DFT results

[r²SCAN] ZnSnAs2 in P-4m2: density = 5.488 g cm⁻³, nearest-neighbor distance averaged over all atoms = 2.502 Å, lattice constant a = 4.162 Å, lattice constant c = 5.833 Å, minimum distance from Sn to any other atom = 2.628 Å [expt.: ZnSnAs2 (I-42d): density 5.53 g/cm³ (298 K, pycnometry)]
[r²SCAN] Ti2TaAlC2 in P63mc: electron-phonon resistivity at 300 K = 30.1 μΩ·cm
[r2SCAN+D3(BJ)] BaSrCa3O5 in Cm (remark: doubtful: it includes the strain energy of another functional's geometry): ΔHf = -3.08 eV/atom
[r2SCAN+SOC] Al5Y in P4/mmm: calculated band gap = 0.00 eV
[HSEsol] BaMgPdCd in R3m: elastic-constant Debye temperature TD = 175.7 K
[PBEsol] Ca2HgO3 in R-3m: directionally averaged long-wavelength refractive index = 2.076, birefringence n∥ − n⊥ relative to the optic axis = 0.212
[PBEsol] Fr2Na3Cl5 in C2/m: elastic-constant Debye temperature TD = 162.0 K
[rVV10] FeS in P4/nmm, +2% strain along the [100] axis, no transverse cell relaxation: wavenumber of the lowest-lying optical phonon at the Brillouin zone centre (negative if imaginary) = 237.5 cm-1
[r²SCAN] Ta2MoN3 in R32, under uniaxial strain of -1% in the [0001] direction: wavenumber of the lowest-lying optical phonon at the Brillouin zone centre (negative if imaginary) = 197.9 cm-1
[PET-OMAD-S (machine-learned potential)] ZrTiPt in Imma (remark: without LO-TO splitting): ω_max(Γ) = 319 cm-1
[PET-OMat-S (machine-learned potential)] MoAlO4 in Cmmm (remark: doubtful: it relaxed to a cell whose proportions differ from the given one's by over 8%): Hill shear modulus = 113.8 GPa, Young's modulus (Voigt–Reuss–Hill average) = 289.7 GPa, Poisson's ratio νH in the Hill approximation = 0.273, longitudinal sound velocity vl (polycrystalline) = 8.530 km/s, polycrystalline shear wave velocity = 4.769 km/s, elastic-constant Debye temperature TD = 725.5 K
[PBEsol] CrCoPt2 in P4/mmm (remark: doubtful): wavenumber of the lowest-lying optical phonon at the Brillouin zone centre (negative if imaginary) = 111.3 cm-1